| formula | space group | case | functional | remark | result |
|---|---|---|---|---|---|
| monoclinic hafnia | P21/c, No. 14 | Cr_Hf, spin state with total moment 3 μB for defect charge -1 and 4 μB for defect charge -2 | DD-r²SCAN | one vibration describes it poorly; the host also self-traps holes; such barriers missed their lab check, and real ones can be far lower | E_b (Marcus), hole capture, q = -2 1.48 eV |
| alpha-gallium(III) nitride | - | Li_Ga-V_N associate, spin state with total moment 0 μB for defect charge +1 and 1 μB for defect charge 0 | HISS | one charge is never the lowest (negative U); such barriers missed their lab check, and real ones can be far lower | Marcus barrier for conduction-band electron capture by the +1 charge state 0.30 eV; hole capture barrier E_b (classical, CCD, initial charge state q = 0) 0.20 eV; E_b (Marcus), hole capture, q = 0 0.14 eV |
| diamond cubic Si | Fd-3m | As on Si's site next to Se on Si's site, net spin 0 μB at charge +1 and 1 μB at charge 0 | r2SCAN | depends on the cell's size; such barriers missed their lab check, and real ones can be far lower | Marcus barrier for conduction-band electron capture by the +1 charge state 0.08 eV |
| β-gallium(III) oxide | - | Hg_Ga, Ga site with 6 O ligands, mean bond length 2.00 Å, net spin moment 1 μB when the charge is 0 and 0 μB when it is -1 | HISS | the host also self-traps holes; such barriers missed their lab check, and real ones can be far lower | E_b (Marcus), hole capture, q = -1 0.20 eV |